Computed values

Q: What does PET-OMAD-S (machine-learned potential) give for KLiMgSe₂ (space group I4̄m2) (remark: without LO-TO splitting)?
A: The highest zone-center phonon frequency is 378 cm⁻¹.

Task: estimate the DFT-r2SCAN result for MgAgSe₂O₆ (space group C2/m) (-1.2% [100] uniaxial strain).
Answer: density of states within about 0.2 eV of the Fermi level 0.251 states/eV per atom, energy relative to the unstrained cell 0.220 meV/atom and uniaxial stress, positive in tension -0.371 GPa

Task: estimate the DFT-r2SCAN result for TiMo3Si2C6 (space group P3m1) (-1.5% uniaxial strain along [0001]).
Answer: mean transverse strain 0.485 %

Task: estimate the DFT-HSE06 result for MoRhNi (space group P63/mmc).
Answer: theoretical band gap 0.00 eV

Task: estimate the r2SCAN+rVV10 result for Sn₂Si₃Ge₅ (space group R3m).
Answer: formation energy 0.08 eV per atom

Task: estimate the DFT-HSE06 result for AgNi2AlO4 (space group I-42m) (on the lattice of AgZn2AlO4).
Answer: largest spin moment on one atom 1.647 μB

Q: What does DFT-r2SCAN give for IrAgZn₄Si₂ (space group P6̄m2)?
A: The formation energy is -0.02 eV per atom.

Q: What does DFT-HSE06 give for Ti₃Zn₂Ga (space group P3̄m1) (lattice fixed to that of Sc₃Zn₂Ga)?
A: The density of states within about 0.2 eV of the Fermi level is 0.605 states/eV per atom.